Simulation summary

Q: What does r²SCAN+SOC give for NbGe(001) (P213, No. 198) (15.3 Å film)?
A: The electronic density of states near the Fermi level (within about 0.2 eV) is 0.449 states/eV per atom.

Q: What does HSE06 give for MnFeSi2(100) (P21, No. 4) (8.9 Å film)?
A: The electronic density of states near the Fermi level (within about 0.2 eV) is 0.234 states/eV per atom, the spin polarization near the Fermi level is -2.52 % and the largest on-site spin moment is 3.599 Bohr magnetons.

Task: estimate the optPBE-vdW result for TaPd5Al4 (P4/mmm, No. 123).
Answer: electronic density of states near the Fermi level (within about 0.2 eV) 0.439 states/eV per atom

Q: What does PBEsol give for the (001) surface of SrRuPb2O6 (P21/c) (8.3 Å film)?
A: The electronic density of states near the Fermi level (within about 0.2 eV) is 0.347 states/eV per atom, the spin polarization near the Fermi level is -13.03 % and the largest on-site spin moment is 0.292 Bohr magnetons.

Task: estimate the vdW-DF3-opt1 result for HfZr2Rh2NiAl3(010) (Amm2, No. 38) (18.2 Å film).
Answer: electronic density of states near the Fermi level (within about 0.2 eV) 0.711 states/eV per atom

Task: estimate the HSE06 result for Ni3Sb(100) (I4/mmm, No. 139) (9.2 Å film).
Answer: electronic density of states near the Fermi level (within about 0.2 eV) 0.591 states/eV per atom

Task: estimate the r²SCAN result for the (001) surface of TaMoB (Cmcm) (4.7 Å film).
Answer: electronic density of states near the Fermi level (within about 0.2 eV) 0.447 states/eV per atom

Task: estimate the r²SCAN result for a nanosheet of ordered Hf0.5Ti0.5Se1.25Te0.75 (Pm, No. 6) (2 layers).
Answer: electronic density of states near the Fermi level (within about 0.2 eV) 0.258 states/eV per atom

Task: estimate the HSE12s result for Sc2ZnAl2(100) (P4/mbm, No. 127) (13.1 Å film).
Answer: electronic density of states near the Fermi level (within about 0.2 eV) 0.611 states/eV per atom

Q: What does SOGGA give for NbW (Amm2, No. 38)?
A: The electronic density of states near the Fermi level (within about 0.2 eV) is 0.655 states/eV per atom.

Q: What does vdW-DF3-opt1 give for HfNb2VN4 (P3m1, No. 156)?
A: The electronic density of states near the Fermi level (within about 0.2 eV) is 0.243 states/eV per atom.

Q: What does PBEsol give for Sc2Pd2Ga(100) (Immm, No. 71) (8.5 Å film)?
A: The electronic density of states near the Fermi level (within about 0.2 eV) is 0.763 states/eV per atom.

Q: What does r²SCAN+SOC give for PtAgBi2(10-10) (P-3m1, No. 164) (3.8 Å film)?
A: The electronic density of states near the Fermi level (within about 0.2 eV) is 0.208 states/eV per atom.

Q: What does PBEsol give for a thin film exposing the (100) face of HfPtPd2 (about 10 Å thick ({110} on the underlying tetragonal axes))?
A: The electronic density of states near the Fermi level (within about 0.2 eV) is 0.388 states/eV per atom.

Task: estimate the r²SCAN-L result for AgIn5 (Cmmm, No. 65).
Answer: electronic density of states near the Fermi level (within about 0.2 eV) 0.428 states/eV per atom

Q: What does r²SCAN give for a nanosheet of CuAs2Se (P3m1, No. 156) (2 layers)?
A: The electronic density of states near the Fermi level (within about 0.2 eV) is 0.401 states/eV per atom.

Task: estimate the vdW-DF3-opt2 result for a (110) film of LaPt (about 13 Å thick).
Answer: electronic density of states near the Fermi level (within about 0.2 eV) 0.562 states/eV per atom

Q: What does LDA give for ScPtAgIn(110) (F-43m, No. 216) (11.6 Å film) (remark: doubtful)?
A: The electronic density of states near the Fermi level (within about 0.2 eV) is 0.536 states/eV per atom.

Task: estimate the r²SCAN+D3(BJ) result for Au3In5Sb (Imm2, No. 44).
Answer: electronic density of states near the Fermi level (within about 0.2 eV) 0.299 states/eV per atom

Q: What does HSE06 give for Mo2Rh2Pt5 (C2/m, No. 12)?
A: The electronic density of states near the Fermi level (within about 0.2 eV) is 0.617 states/eV per atom.

Task: estimate the vdW-DF3-opt2 result for a nanosheet of Ti2PS2 (R-3m, No. 166) (1 layer).
Answer: electronic density of states near the Fermi level (within about 0.2 eV) 0.461 states/eV per atom

Task: estimate the r²SCAN result for a thin film exposing the (100) face of Rh2InSn (about 9 Å thick ({110} on the underlying cubic axes), with Fe for the outermost In).
Answer: electronic density of states near the Fermi level (within about 0.2 eV) 0.565 states/eV per atom, spin polarization near the Fermi level -32.49 % and largest on-site spin moment 3.455 Bohr magnetons

Q: What does rVV10 give for a sheet of TaFeTe2 (P3m1) (2 layers)?
A: The electronic density of states near the Fermi level (within about 0.2 eV) is 0.496 states/eV per atom, the spin polarization near the Fermi level is -66.29 % and the largest on-site spin moment is 0.993 Bohr magnetons.

Q: What does LDA give for Ag4Cu(001) (C2/c, No. 15) (9.2 Å film)?
A: The electronic density of states near the Fermi level (within about 0.2 eV) is 0.304 states/eV per atom.

Task: estimate the HSE06 result for RuPt4Pd3(100) (I4/mmm, No. 139) (3.9 Å film).
Answer: electronic density of states near the Fermi level (within about 0.2 eV) 0.917 states/eV per atom

Task: estimate the r²SCAN+rVV10 result for the (100) surface of V5Cr (Cmmm) (4.1 Å film).
Answer: electronic density of states near the Fermi level (within about 0.2 eV) 1.495 states/eV per atom

Q: What does r²SCAN give for Cu3Au-type MnPt3(311) (3.5 Å film)?
A: The electronic density of states near the Fermi level (within about 0.2 eV) is 0.849 states/eV per atom, the spin polarization near the Fermi level is 17.13 % and the largest on-site spin moment is 4.269 Bohr magnetons.

Q: What does PBEsol give for Pt3Au2Cu4 (C2/m)?
A: The electronic density of states near the Fermi level (within about 0.2 eV) is 0.422 states/eV per atom.

Q: What does HSE06 give for a thin film exposing the (110) face of HfZr2Ag (about 9 Å thick, with Sc for the outermost Zr)?
A: The electronic density of states near the Fermi level (within about 0.2 eV) is 0.629 states/eV per atom.

Task: estimate the PBEsol result for Rh5Al (P4/mmm, No. 123).
Answer: electronic density of states near the Fermi level (within about 0.2 eV) 1.101 states/eV per atom

Q: What does r²SCAN give for a thin film exposing the (11-20) face of La2PtPd (about 8 Å thick ({110} on the underlying cubic axes))?
A: The electronic density of states near the Fermi level (within about 0.2 eV) is 0.728 states/eV per atom.

Q: What does r²SCAN give for Sn5HgSe6(010) (C2/m, No. 12) (18.8 Å film)?
A: The electronic density of states near the Fermi level (within about 0.2 eV) is 0.193 states/eV per atom.